Calculations on TiO in P-6m2 with r2SCAN+U, with independent particles yield a film's extinction coefficient k at 365 nm of 3.06 and a film's refractive index n at 365 nm of 1.87. With r2SCAN, with independent particles, we obtain for WReB in Ima2, No. 46 a film's extinction coefficient k at 365 nm of 2.88 and a film's refractive index n at 365 nm of 2.97. With r2SCAN+U with the gap of HSE06, with independent particles, we obtain for Hf4TiO5 in P31m, No. 157 a film's extinction coefficient k at 365 nm of 2.62 and a film's refractive index n at 365 nm of 2.59. With r2SCAN, with independent particles, we obtain for Sc2MgIr2Sb2 in R-3m, No. 166 a film's extinction coefficient k at 365 nm of 1.90 and a film's refractive index n at 365 nm of 3.06. With r2SCAN+rVV10, with independent particles, we obtain for AgRh2Ir3Sb4Te2Se6 in P-1, No. 2 a film's extinction coefficient k at 365 nm of 2.39 and a film's refractive index n at 365 nm of 3.50. With r2SCAN with the gap of HSE06, with independent particles, we obtain for Ag3SnGe3SiP6 in Cm, No. 8 a film's extinction coefficient k at 365 nm of 2.48 and a film's refractive index n at 365 nm of 4.07. Calculations on RuGaAl in I4mm, No. 107 with r2SCAN, with independent particles yield a film's extinction coefficient k at 365 nm of 2.51 and a film's refractive index n at 365 nm of 3.77. Calculations on Ta3NbN4 in P-6m2, No. 187 with r2SCAN, with independent particles yield a film's extinction coefficient k at 365 nm of 2.05 and a film's refractive index n at 365 nm of 3.86.